Zn on Si's site next to Zn on Si's site in diamond cubic Si (Fd-3m) (charge -1, spin 1/2, about C2h symmetry, nucleus: Si with 4 Si at 2.35 to 2.36 Å, 3.81 Å from the atom with the most spin, mean of 4 alike) was studied in DD-PBE0 on HSE06 geometries (remark: probably depends on the cell's size; the isotropic part lacks core polarization), where its A<sub>iso</sub>(²⁹Si) equals -4.62 MHz and its axial component b of the ²⁹Si hyperfine tensor (A∥ = a + 2b) equals -2.47 MHz.
Fe on Si's site in 4H-SiC (P63mc) (4H polytype, charge -2, spin 2, on the hexagonal site of Si, about Cs symmetry, nucleus: Si with 4 C at 1.82 to 1.91 Å, 3.07 Å from the atom with the most spin, mean of 2 alike, the lower in isotropic coupling's size of 2 such) was studied in DD-PBE0 on HSE06 geometries (remark: sensitive to the k-mesh; the isotropic part lacks core polarization), where its A<sub>iso</sub>(²⁹Si) equals -2.77 MHz and its axial component b of the ²⁹Si hyperfine tensor (A∥ = a + 2b) equals -0.46 MHz.
Within PBEsol on HSE06 geometries, interstitial tantalum (Ta<sub>i</sub>) in β-silicon nitride (P6<sub>3</sub>/m) (charge 0, spin 1/2, about S6 symmetry, nucleus: Si with 4 N at 1.72 to 1.74 Å, 4.55 Å from the atom with the most spin, mean of 6 alike) (remark: the isotropic part lacks core polarization) is found to have an A<sub>iso</sub>(²⁹Si) of 0.62 MHz and an axial component b of the ²⁹Si hyperfine tensor (A∥ = a + 2b) of -0.18 MHz.
Within PBEsol on HSE06 geometries, the nitrogen–magnesium complex (NO–MgSi) in quartz (silica) (P3<sub>2</sub>21) (charge 0, spin 1/2, about C1 symmetry, nucleus: Si with 3 O at 1.59 to 1.62 Å and 1 N at 1.79 Å, 1.79 Å from the atom with the most spin) (remark: the isotropic part lacks core polarization) is found to have an A<sub>iso</sub>(²⁹Si) of 28.5 MHz and an axial component b of the ²⁹Si hyperfine tensor (A∥ = a + 2b) of -1.42 MHz.